Calculated properties

hexagonal Co3GeHf2 (space group P6_3/mmc, no. 194) by GGA-PBEsol → bulk modulus 203 GPa
orthorhombic Ni2P3Ti4 (space group Amm2, no. 38) by GGA-PBEsol → bulk modulus 194 GPa
tetragonal IrRu2Sc3 (space group P4/mmm, no. 123) by PET-OMAD-S (machine-learned potential) → bulk modulus 148 GPa
monoclinic I4LiSc (space group C2/m, no. 12) by DFT-LDA → bulk modulus 21 GPa
tetragonal Ag4RhSc5 (space group P4/mmm, no. 123) by GGA-PBEsol → bulk modulus 102 GPa
VRuRh4 (space group P2/m) by GGA-PBEsol → bulk modulus 291 GPa
orthorhombic FeNV3 (space group Cmcm, no. 63) by GGA-PBEsol → bulk modulus 264 GPa
orthorhombic Fe5NiPt4 (space group Pmmm, no. 47) by EAM (force field) → bulk modulus 189 GPa